Computed values

- rhombohedral K4CdP2 in R-3m: PBEsol hole mass (harmonic mean over directions) 2.226 m_e, shear modulus (Hill average) 8.75 GPa, Young's modulus (Hill average) 22.53 GPa, elastic constant C11 31.47 GPa, elastic constant C12 10.57 GPa
- ZrSc7Bi4 in I-42m: r2SCAN density 7.023 g/cm³, mean distance to the nearest neighbour 3.020 Å, lattice constant a 6.085 Å, lattice constant c 15.86 Å, mean distance from the Bi site to its 9 nearest neighbours 3.085 Å